First-principles data

r2SCAN molecular dynamics predicts that one impact of a neutral 25 eV He atom on rearranged configuration of F- and NH-bearing amorphous Si3N4 (impinging along the normal, aimed 0.1 Å from the highest Si, with the line 0.69 Å from an F atom 0.6 Å over the top and 0.10 Å from an Si atom 0.8 Å under the top, surface at 0 K, depths below the host's highest atom (above it negative)) (remark: one trajectory, not a mean; a learned potential made the glass) has a projectile kinetic energy at 11 fs of 17.51 eV, a projectile kinetic energy at 13.3 fs of 15.78 eV, a projectile kinetic energy at 23.9 fs of 7.79 eV, a projectile kinetic energy at 36.4 fs of 10.95 eV, a projectile kinetic energy at 44.9 fs of 11.01 eV and a projectile kinetic energy at 56.1 fs of 11.02 eV.